Simulation summary

| Crystal | Space group | System | Functional | Remark | ⁶⁹Ga quadrupolar coupling constant CQ [MHz] |
|---|---|---|---|---|---|
| β-Ga2O3 | C2/m | Li on Ga's site next to interstitial H, charge 0, spin 1/2, on the Ga site with 4 O at a mean 1.84 Å, about C1 symmetry, nucleus: Ga with 4 O at 1.83 to 1.86 Å, 3.28 Å from the atom with the most spin | r2SCAN on HSE06 geometries | the sign means little, as η is near 1 | 15.6 |